Simulation summary

Compound; Space group; Case; Method; Remark; Net spin moment of the cell [μB]
Mg3Al2N4; C2/c; Na substituting for Mg (12-fold site), 8.33% Na; mBJ; doubtful; 1